Calculated properties

clean m-HfO2(-111), surface Hf atom (bonded to 6 O, and to O of the adsorbate; 1.2 Å below the adsorbate-free surface's top heavy atom) beside reacted tBuOH (split into C4H9O (on Hf) and H (on O)), coverage = 0.76/nm2
functional: HSE06 ΔSCF on r2SCAN+rVV10 geometries
remark: its lab check passed, but had no case like this; other products may be lower; less sure for a transition metal in a compound
ΔEB(Hf 4f7/2) relative to the substrate line: -0.38 eV